With r²SCAN+rVV10, we obtain for InAl3Sb4 [P3m1] a magnetization M of 0.0 μ_B/atom.
Calculations on InPCl8 [I-4] with r²SCAN+rVV10 yield a magnetization M of 0.0 μ_B/atom.
Calculations on Ba2HgTe3 [Pnma] with r2SCAN meta-GGA yield a magnetization M of 0.0 μ_B/atom.
Calculations on Y2O3 [R-3c] with r2SCAN meta-GGA yield a magnetization M of 0.0 μ_B/atom.
Calculations on Ta3Ru2 [Cmmm] with r2SCAN meta-GGA yield a magnetization M of 0.0 μ_B/atom.
Calculations on Ti3Sn [Pm-3m] with r²SCAN+rVV10 yield a magnetization M of 1.0 μ_B/atom.
Calculations on Y3BiO6 [R-3] with HSE06 hybrid DFT yield a magnetization M of 0.0 μ_B/atom.
With r²SCAN+D4, we obtain for TiTa2B3 [Cmcm] a magnetization M of 0.0 μ_B/atom.
With r²SCAN+rVV10, we obtain for Cu2CdSnTe3S [Cm] a magnetization M of 0.0 μ_B/atom.
Calculations on BaAg3Au2 [P6/mmm] with r2SCAN meta-GGA yield a magnetization M of 0.0 μ_B/atom.
Calculations on Sr4Ga8Ge15 [R3] with r²SCAN+rVV10 yield a magnetization M of 0.0 μ_B/atom.
With vdW-DF3-opt2, we obtain for Nb4C2NCl2 [P-3m1] a magnetization M of 0.0 μ_B/atom.